formula, case, theory, remark, "defect formation energy, E_F set by the metal electrode, μ from the total energy of the O2 molecule [eV]", "scavenging energy to move this site's O into the electrode (negative if favourable), on an inner site of the electrode's N, which is pushed towards the interface or into it [eV]", reaction energy for O scavenging from this site by an existing N vacancy in the electrode (negative = exothermic) [eV], O transfer energy from this site to the nearer interface (negative = favourable) [eV]
V_O in TiN(001)/m-HfO2(010)/TiN(001) with 3.7 additional O/nm², "in the m-HfO2 dielectric, 9.2 Å from the terminating plane of the electrode at interface 2, first shell of 3 Hf, density per area 9.4×10¹³ cm⁻²", LAK, one site in one model; includes a wider rearrangement of the stack; a lone defect's would differ; not checked against measurements, 6.26, 7.53, 2.08, 3.99